{"compound": "α-AlF₃(011̄2) plus one AlF₃ unit", "system": "reaction Al* + 3 F* + 2 H(Me2amd)(g) → AlF(Me2amd)2(g) + 2 HF(g) (Me2amd = N,N'-dimethylacetamidinate) at the added Al atom (originally bonded to 5 F), 1.92 nm^2 surface supercell", "method": "ωB97M-V//r²SCAN+rVV10", "remark": "r2SCAN+rVV10 missed its lab check on which materials etch", "ΔE_rxn per atom removed (overall reaction) [eV]": 3.53}
{"compound": "fluorinated α-Al2O3(0001), with 10.2 F per nm²", "system": "reaction Al* + 3 F* + 2 CO(g) → Al vacancy + AlF3(CO)2(g) at a top Al atom (originally bonded to 3 F and 3 O), in a rebuilt form of the surface, 1.37 nm² cell", "method": "rev-vdW-DF2//r²SCAN+rVV10", "remark": "not checked against measurements; the starting site has a lower form; the surface has many rebuilt forms, and lower ones may exist", "ΔE_rxn per atom removed (overall reaction) [eV]": 3.04}
{"compound": "a-HfO₂ with an areal fluorine density of 6.7×10¹⁴ cm⁻²", "system": "reaction Hf* + 4 F* + 2 HCOOH(g) → Hf vacancy + HfF2(HCOO)2(g) + 2 HF(g) at a top Hf atom (originally bonded to 5 F and 1 O), 1.19 nm^2 surface supercell", "method": "r²SCAN+rVV10", "remark": "this method missed its lab check on which materials etch; one patch of a glass that a learned potential made; the surface is metastable, as it has a lower form", "ΔE_rxn per atom removed (overall reaction) [eV]": 4.60}
{"compound": "β-ZrF4(100)", "system": "reaction Zr* + 4 F* + HNMe2(g) → Zr vacancy + ZrF3(NMe2)(g) + HF(g) at a top Zr atom (originally bonded to 6 F), 1.54 nm² cell", "method": "HSE06-D3(BJ)//r²SCAN+rVV10", "remark": "r2SCAN+rVV10 missed its lab check on which materials etch", "ΔE_rxn per atom removed (overall reaction) [eV]": 4.16}